PET-MAD-S 1.6+D3(BJ) (machine-learned potential) predicts that HfTe2I2 in P-1 has a bulk modulus K of 20 GPa.
PBEsol predicts that rhombohedral Zn2Co3Nb2 in R-3m (ferromagnetic order) has a bulk modulus K of 168 GPa.
PBEsol predicts that orthorhombic Ga4InAlCu2La2 in Pmm2 has a bulk modulus K of 86 GPa.
HSE06 predicts that Mg10N4SeS3 in P1 has a bulk modulus K of 90 GPa.